Relaxed structures from a DFT study of P on N's site at the perfect basal screw dislocation in GaN (P63mc)

They can include metastable forms and reference structures, such as a clean host or a free molecule. Learned potentials proposed many of the starting structures, and made any amorphous part.

The defect in the perfect supercell (Ga288N287P), relaxed in r2SCAN:
576
Lattice="16.5425 -15.5511 0 16.5425 15.5511 0 0 0 12.7345" pbc="T T T"
N 20.231 -10.985 -0.001
Ga 18.381 -10.372 0.002
N 12.863 -8.41 0
N 18.381 -8.417 0.001
N 23.896 -8.416 0
Ga 9.189 -7.779 0
Ga 14.703 -7.777 0.001
Ga 20.219 -7.776 -0.001
N 9.191 -5.826 0
N 14.704 -5.824 0.001
N 20.218 -5.824 0
N 25.732 -5.827 0
Ga 7.353 -5.188 0
Ga 12.866 -5.187 0
Ga 18.38 -5.187 0.001
Ga 23.895 -5.186 0
N 7.354 -3.235 0.001
N 12.867 -3.234 0
N 18.38 -3.234 0
N 23.891 -3.234 0
Ga 9.192 -2.596 0.001
Ga 14.705 -2.597 0
Ga 20.217 -2.597 0
Ga 25.729 -2.597 -0.001
N 9.198 -0.643 0.001
N 14.706 -0.644 0
N 20.216 -0.644 0
Ga 7.362 -0.004 0
Ga 12.87 -0.006 0
Ga 18.379 -0.007 0
Ga 23.886 -0.005 -0.001
N 12.868 1.947 0
N 18.38 1.945 0
N 23.89 1.947 0
N 7.357 1.951 -0.001
Ga 9.195 2.588 0
Ga 14.705 2.583 0
Ga 20.217 2.583 0
Ga 25.726 2.589 -0.001
N 9.193 4.541 0
N 14.704 4.535 0
N 20.219 4.535 -0.001
N 25.731 4.542 0
Ga 7.357 5.183 0
Ga 12.865 5.173 0
Ga 18.381 5.171 -0.001
Ga 23.893 5.178 0
N 12.861 7.124 -0.001
N 23.894 7.131 0
Ga 9.191 7.772 0
Ga 20.228 7.751 -0.001
Ga 14.697 12.95 0.006
N 15.573 -13.534 1.592
Ga 17.461 -12.99 1.592
N 11.944 -11.004 1.592
N 17.461 -11.021 1.592
Ga 15.624 -10.373 1.592
Ga 21.148 -10.354 1.592
N 10.107 -8.416 1.592
N 15.624 -8.417 1.592
N 21.141 -8.406 1.592
Ga 11.944 -7.774 1.592
Ga 17.461 -7.778 1.592
Ga 22.979 -7.774 1.592
N 6.435 -5.828 1.592
N 11.947 -5.823 1.592
N 17.461 -5.825 1.592
N 22.976 -5.822 1.592
Ga 10.109 -5.187 1.592
Ga 15.623 -5.187 1.592
Ga 21.137 -5.188 1.592
Ga 26.651 -5.189 1.592
N 4.591 -3.234 1.592
N 10.111 -3.234 1.592
N 15.624 -3.235 1.592
N 21.136 -3.235 1.592
N 26.645 -3.235 1.592
Ga 6.432 -2.594 1.592
Ga 11.949 -2.597 1.592
Ga 17.461 -2.597 1.592
Ga 22.973 -2.597 1.592
Ga 28.483 -2.597 1.592
P 0.915 -0.66 1.592
N 6.44 -0.64 1.592
N 11.952 -0.644 1.592
N 17.462 -0.644 1.592
N 22.97 -0.644 1.592
N 28.467 -0.64 1.592
Ga 4.598 0.001 1.592
Ga 10.115 -0.005 1.592
Ga 15.624 -0.007 1.592
Ga 21.134 -0.006 1.592
Ga 26.632 -0.003 1.592
Ga 31.927 0.084 1.592
N 10.112 1.948 1.592
N 15.624 1.946 1.592
N 21.136 1.946 1.592
N 4.597 1.958 1.592
N 26.643 1.951 1.592
Ga 6.44 2.589 1.592
Ga 11.949 2.584 1.592
Ga 17.461 2.583 1.592
Ga 22.973 2.584 1.592
Ga 28.48 2.594 1.592
N 6.438 4.544 1.592
N 11.947 4.536 1.592
N 17.462 4.536 1.592
N 22.977 4.536 1.592
Ga 10.111 5.179 1.592
Ga 15.623 5.171 1.592
Ga 21.139 5.169 1.592
Ga 26.648 5.182 1.592
N 10.109 7.131 1.592
N 15.62 7.124 1.592
N 21.143 7.118 1.592
Ga 11.947 7.767 1.592
Ga 17.462 7.753 1.592
Ga 22.977 7.769 1.592
N 11.946 9.72 1.592
N 17.461 9.709 1.592
Ga 15.592 10.299 1.592
Ga 21.138 10.358 1.592
N 15.575 12.233 1.592
Ga 17.462 12.679 1.592
N 18.407 -13.533 3.224
Ga 14.682 -12.931 3.201
N 14.697 -10.986 3.192
N 20.23 -10.985 3.184
Ga 12.858 -10.361 3.185
Ga 18.381 -10.372 3.182
N 12.863 -8.41 3.184
N 18.381 -8.417 3.183
N 23.896 -8.416 3.184
Ga 9.189 -7.779 3.184
Ga 14.703 -7.777 3.183
Ga 20.219 -7.776 3.185
N 9.191 -5.826 3.184
N 14.704 -5.824 3.183
N 20.218 -5.824 3.184
N 25.732 -5.827 3.184
Ga 7.353 -5.188 3.184
Ga 12.866 -5.187 3.184
Ga 18.38 -5.187 3.183
Ga 23.895 -5.186 3.184
N 7.354 -3.235 3.182
N 12.867 -3.234 3.183
N 18.38 -3.234 3.184
N 23.891 -3.234 3.184
N 29.398 -3.239 3.186
Ga 3.676 -2.602 3.191
Ga 9.192 -2.596 3.183
Ga 14.705 -2.597 3.184
Ga 20.217 -2.597 3.184
Ga 25.728 -2.597 3.185
N 3.747 -0.642 3.229
N 9.198 -0.643 3.183
N 14.707 -0.644 3.183
N 20.216 -0.644 3.184
N 25.721 -0.643 3.186
N 31.168 -0.642 3.219
Ga 7.362 -0.004 3.183
Ga 12.87 -0.006 3.183
Ga 18.379 -0.007 3.184
Ga 23.886 -0.005 3.185
Ga 29.349 0.001 3.208
N 12.868 1.946 3.184
N 18.38 1.945 3.184
N 23.89 1.947 3.184
N 7.357 1.95 3.184
N 29.392 1.956 3.189
Ga 3.704 2.622 3.191
Ga 9.195 2.588 3.184
Ga 14.705 2.583 3.184
Ga 20.217 2.583 3.184
Ga 25.726 2.589 3.185
N 9.193 4.541 3.184
N 14.704 4.535 3.184
N 20.219 4.535 3.185
N 25.731 4.542 3.184
Ga 7.357 5.183 3.184
Ga 12.865 5.173 3.184
Ga 18.381 5.171 3.185
Ga 23.893 5.178 3.184
N 12.861 7.124 3.185
N 18.383 7.124 3.186
N 23.895 7.131 3.184
Ga 9.191 7.772 3.184
Ga 14.699 7.752 3.191
Ga 20.228 7.751 3.185
N 14.693 9.699 3.198
N 20.238 9.698 3.186
Ga 18.397 10.298 3.21
Ga 12.861 10.359 3.186
N 18.406 12.232 3.224
Ga 14.696 12.95 3.178
Ga 1.958 0.085 3.38
N 15.624 -13.594 4.773
Ga 17.456 -12.929 4.797
N 11.942 -11.005 4.778
N 17.457 -10.985 4.783
Ga 15.618 -10.354 4.782
Ga 21.145 -10.359 4.78
N 10.108 -8.417 4.776
N 15.622 -8.406 4.778
N 21.14 -8.409 4.778
Ga 11.945 -7.776 4.777
Ga 17.462 -7.776 4.775
Ga 22.979 -7.776 4.776
N 6.438 -5.829 4.777
N 11.947 -5.824 4.776
N 17.462 -5.824 4.775
N 22.976 -5.824 4.776
Ga 10.11 -5.187 4.776
Ga 15.623 -5.188 4.775
Ga 21.138 -5.186 4.775
Ga 26.649 -5.189 4.777
N 4.605 -3.24 4.78
N 10.111 -3.235 4.774
N 15.624 -3.235 4.775
N 21.136 -3.234 4.776
N 26.645 -3.237 4.777
Ga 6.442 -2.599 4.779
Ga 11.949 -2.597 4.775
Ga 17.461 -2.597 4.775
Ga 22.973 -2.597 4.776
Ga 28.482 -2.599 4.779
N 0.925 -0.643 4.846
N 6.471 -0.646 4.788
N 11.953 -0.644 4.775
N 17.461 -0.645 4.775
N 22.97 -0.644 4.777
N 28.456 -0.646 4.796
Ga 4.65 0.001 4.806
Ga 10.117 -0.005 4.774
Ga 15.625 -0.007 4.775
Ga 21.134 -0.006 4.776
Ga 26.628 -0.003 4.784
Ga 32.166 0 4.772
N 10.113 1.949 4.775
N 15.624 1.946 4.775
N 21.135 1.946 4.776
N 4.611 1.957 4.783
N 26.641 1.951 4.778
Ga 6.447 2.595 4.78
Ga 11.95 2.586 4.776
Ga 17.462 2.582 4.776
Ga 22.973 2.585 4.776
Ga 28.477 2.594 4.781
N 6.439 4.547 4.777
N 11.948 4.538 4.777
N 17.462 4.535 4.776
N 22.976 4.538 4.776
Ga 10.112 5.18 4.776
Ga 15.623 5.168 4.777
Ga 21.138 5.172 4.778
Ga 26.647 5.182 4.777
N 10.109 7.132 4.776
N 15.621 7.118 4.78
N 21.141 7.123 4.78
Ga 11.947 7.769 4.777
Ga 17.458 7.751 4.783
Ga 22.977 7.769 4.777
N 11.944 9.722 4.778
N 17.454 9.698 4.791
Ga 15.624 10.358 4.775
Ga 21.143 10.358 4.778
N 15.627 12.318 4.769
Ga 17.47 12.949 4.775
N 18.386 -13.593 6.375
Ga 14.701 -12.962 6.369
N 14.702 -11.007 6.369
N 20.221 -11.002 6.367
Ga 12.863 -10.369 6.369
Ga 18.384 -10.358 6.371
N 12.866 -8.416 6.367
N 18.383 -8.408 6.369
N 23.897 -8.415 6.368
Ga 9.19 -7.78 6.368
Ga 14.703 -7.773 6.369
Ga 20.221 -7.773 6.369
N 9.193 -5.827 6.368
N 14.704 -5.822 6.368
N 20.219 -5.822 6.368
N 25.731 -5.826 6.369
Ga 7.356 -5.19 6.369
Ga 12.866 -5.186 6.367
Ga 18.38 -5.186 6.367
Ga 23.894 -5.187 6.368
N 7.36 -3.237 6.369
N 12.868 -3.234 6.367
N 18.379 -3.234 6.367
N 23.891 -3.235 6.368
N 29.409 -3.234 6.367
Ga 3.681 -2.598 6.369
Ga 9.197 -2.597 6.368
Ga 14.706 -2.597 6.367
Ga 20.217 -2.597 6.367
Ga 25.728 -2.597 6.369
N 3.69 -0.64 6.375
N 9.209 -0.644 6.371
N 14.708 -0.644 6.366
N 20.215 -0.644 6.367
N 25.718 -0.644 6.374
N 31.242 -0.639 6.366
Ga 1.848 0.002 6.407
Ga 7.378 -0.002 6.375
Ga 12.871 -0.006 6.366
Ga 18.378 -0.007 6.367
Ga 23.885 -0.005 6.37
Ga 29.402 -0.004 6.369
N 12.869 1.947 6.367
N 18.379 1.945 6.367
N 23.889 1.948 6.369
N 7.363 1.952 6.37
N 29.405 1.951 6.367
Ga 3.683 2.596 6.37
Ga 9.199 2.59 6.368
Ga 14.706 2.583 6.368
Ga 20.217 2.583 6.368
Ga 25.726 2.589 6.37
N 9.194 4.543 6.368
N 14.704 4.535 6.369
N 20.219 4.535 6.368
N 25.73 4.542 6.369
Ga 7.358 5.184 6.368
Ga 12.868 5.178 6.367
Ga 18.381 5.171 6.369
Ga 23.893 5.179 6.368
N 12.867 7.131 6.368
N 18.383 7.122 6.371
N 23.896 7.131 6.368
Ga 9.192 7.773 6.368
Ga 14.704 7.769 6.368
Ga 20.219 7.765 6.368
N 14.704 9.723 6.368
N 20.22 9.719 6.368
Ga 12.866 10.363 6.367
Ga 18.382 10.357 6.37
N 18.386 12.31 6.371
Ga 14.706 12.957 6.364
N 15.624 -13.599 7.959
Ga 17.461 -12.951 7.959
N 11.944 -11.009 7.959
N 17.461 -11 7.959
Ga 15.621 -10.366 7.959
Ga 21.142 -10.366 7.959
N 10.109 -8.418 7.959
N 15.623 -8.413 7.959
N 21.14 -8.413 7.959
Ga 11.947 -7.778 7.959
Ga 17.46 -7.773 7.959
Ga 22.978 -7.777 7.959
N 6.435 -5.829 7.959
N 11.949 -5.826 7.959
N 17.461 -5.821 7.959
N 22.975 -5.825 7.959
Ga 10.112 -5.188 7.959
Ga 15.623 -5.184 7.959
Ga 21.137 -5.185 7.959
Ga 26.652 -5.187 7.959
N 4.602 -3.237 7.959
N 10.115 -3.236 7.959
N 15.623 -3.233 7.959
N 21.135 -3.233 7.959
N 26.651 -3.234 7.959
Ga 6.44 -2.597 7.959
Ga 11.952 -2.596 7.959
Ga 17.461 -2.597 7.959
Ga 22.972 -2.596 7.959
Ga 28.49 -2.596 7.959
N 0.913 -0.648 7.959
N 6.45 -0.642 7.959
N 11.959 -0.644 7.959
N 17.461 -0.644 7.959
N 22.966 -0.644 7.959
N 28.484 -0.642 7.959
Ga 4.614 -0.001 7.959
Ga 10.125 -0.003 7.959
Ga 15.624 -0.007 7.959
Ga 21.131 -0.007 7.959
Ga 26.645 -0.005 7.959
Ga 32.162 -0.004 7.959
N 10.117 1.95 7.959
N 15.624 1.945 7.959
N 21.134 1.946 7.959
N 26.648 1.949 7.959
N 4.604 1.954 7.959
Ga 6.442 2.592 7.959
Ga 11.953 2.588 7.959
Ga 17.46 2.582 7.959
Ga 22.971 2.587 7.959
Ga 28.486 2.589 7.959
N 6.437 4.545 7.959
N 11.95 4.54 7.959
N 17.46 4.534 7.959
N 22.974 4.539 7.959
Ga 10.114 5.181 7.959
Ga 15.624 5.176 7.959
Ga 21.137 5.176 7.959
Ga 26.649 5.181 7.959
N 10.111 7.134 7.959
N 15.623 7.129 7.959
N 21.139 7.129 7.959
Ga 11.948 7.772 7.959
Ga 17.462 7.766 7.959
Ga 22.976 7.769 7.959
N 11.947 9.725 7.959
N 17.461 9.719 7.959
Ga 15.624 10.362 7.959
Ga 21.14 10.36 7.959
N 15.623 12.317 7.959
Ga 17.463 12.95 7.959
N 18.386 -13.593 9.543
Ga 14.701 -12.962 9.55
N 14.702 -11.007 9.549
Ga 12.863 -10.369 9.55
Ga 18.384 -10.358 9.547
N 18.383 -8.408 9.549
Ga 14.703 -7.773 9.55
Ga 20.221 -7.773 9.55
N 25.731 -5.826 9.55
Ga 7.356 -5.19 9.55
N 7.36 -3.237 9.549
Ga 3.681 -2.598 9.549
Ga 9.197 -2.597 9.55
Ga 25.728 -2.597 9.549
N 3.69 -0.64 9.543
N 9.209 -0.644 9.547
N 25.718 -0.644 9.545
Ga 1.848 0.003 9.511
Ga 7.378 -0.002 9.543
Ga 23.885 -0.005 9.548
Ga 29.402 -0.004 9.549
N 23.889 1.948 9.55
N 7.363 1.952 9.548
Ga 3.683 2.596 9.548
Ga 9.199 2.59 9.55
Ga 25.726 2.589 9.549
N 14.704 4.535 9.549
N 20.219 4.535 9.55
Ga 7.358 5.184 9.55
Ga 18.381 5.171 9.549
N 18.383 7.122 9.547
Ga 18.382 10.357 9.548
N 18.386 12.31 9.547
N 20.221 -11.002 9.55
N 12.866 -8.416 9.551
N 23.897 -8.415 9.55
Ga 9.19 -7.779 9.55
N 9.193 -5.827 9.55
N 14.704 -5.822 9.55
N 20.219 -5.822 9.551
Ga 12.866 -5.186 9.551
Ga 18.38 -5.186 9.551
Ga 23.894 -5.187 9.55
N 12.868 -3.234 9.552
N 18.379 -3.234 9.551
N 23.891 -3.235 9.55
N 29.409 -3.234 9.552
Ga 14.706 -2.597 9.552
Ga 20.217 -2.597 9.551
N 14.708 -0.644 9.552
N 20.215 -0.644 9.551
N 31.242 -0.639 9.552
Ga 12.871 -0.006 9.552
Ga 18.378 -0.007 9.551
N 12.869 1.947 9.551
N 18.379 1.945 9.551
N 29.405 1.951 9.551
Ga 14.706 2.583 9.55
Ga 20.217 2.583 9.55
N 9.194 4.543 9.55
N 25.73 4.542 9.55
Ga 12.868 5.178 9.551
Ga 23.893 5.179 9.55
N 12.867 7.131 9.551
N 23.896 7.131 9.55
Ga 9.192 7.773 9.55
Ga 14.704 7.769 9.55
Ga 20.219 7.766 9.55
N 14.704 9.723 9.55
N 20.22 9.719 9.55
Ga 12.866 10.363 9.551
Ga 14.706 12.957 9.554
N 15.624 -13.594 11.145
Ga 17.456 -12.929 11.121
N 11.942 -11.005 11.141
N 17.457 -10.985 11.135
Ga 15.618 -10.354 11.137
Ga 21.145 -10.359 11.138
N 10.108 -8.417 11.143
N 15.622 -8.406 11.141
N 21.14 -8.409 11.14
Ga 11.945 -7.776 11.142
Ga 17.462 -7.776 11.144
Ga 22.979 -7.776 11.142
N 6.438 -5.829 11.141
N 11.947 -5.824 11.142
N 17.462 -5.824 11.143
N 22.976 -5.824 11.143
Ga 10.11 -5.187 11.143
Ga 15.623 -5.188 11.143
Ga 21.138 -5.186 11.143
Ga 26.649 -5.189 11.142
N 4.604 -3.24 11.138
N 10.111 -3.235 11.144
N 15.624 -3.235 11.143
N 21.136 -3.234 11.143
N 26.645 -3.237 11.141
Ga 6.442 -2.599 11.139
Ga 11.949 -2.597 11.143
Ga 17.461 -2.597 11.143
Ga 22.973 -2.597 11.142
Ga 28.482 -2.599 11.14
N 0.925 -0.643 11.072
N 6.471 -0.646 11.13
N 11.953 -0.644 11.143
N 17.461 -0.645 11.143
N 22.97 -0.644 11.142
N 28.456 -0.646 11.123
Ga 4.65 0.001 11.111
Ga 10.117 -0.005 11.143
Ga 15.624 -0.007 11.143
Ga 21.134 -0.006 11.142
Ga 26.628 -0.003 11.134
Ga 32.165 0 11.147
N 10.113 1.949 11.143
N 15.624 1.946 11.143
N 21.135 1.946 11.142
N 4.611 1.957 11.135
N 26.641 1.951 11.14
Ga 6.447 2.595 11.138
Ga 11.95 2.586 11.142
Ga 17.462 2.582 11.143
Ga 22.973 2.585 11.142
Ga 28.477 2.594 11.137
N 6.439 4.547 11.141
N 11.948 4.538 11.141
N 17.462 4.535 11.142
N 22.976 4.538 11.142
Ga 10.112 5.18 11.143
Ga 15.623 5.168 11.141
Ga 21.138 5.172 11.14
Ga 26.647 5.182 11.142
N 10.109 7.132 11.142
N 15.621 7.118 11.138
N 21.141 7.123 11.138
Ga 11.947 7.77 11.142
Ga 17.458 7.751 11.135
Ga 22.977 7.769 11.142
N 11.944 9.722 11.14
N 17.454 9.698 11.128
Ga 15.624 10.358 11.143
Ga 21.143 10.358 11.14
N 15.627 12.318 11.149
Ga 17.47 12.949 11.143
Ga 1.958 0.085 12.537
N 18.408 -13.533 12.694
Ga 14.682 -12.931 12.717
N 14.697 -10.986 12.726
Ga 12.858 -10.361 12.733
N 29.398 -3.239 12.732
Ga 3.676 -2.602 12.727
N 3.747 -0.642 12.69
N 25.721 -0.643 12.732
N 31.168 -0.642 12.7
Ga 29.349 0.001 12.711
N 29.392 1.956 12.729
Ga 3.704 2.622 12.727
N 18.383 7.124 12.732
Ga 14.699 7.752 12.727
N 14.693 9.699 12.72
N 20.237 9.698 12.732
Ga 18.397 10.298 12.709
Ga 12.861 10.359 12.732
N 18.406 12.232 12.695
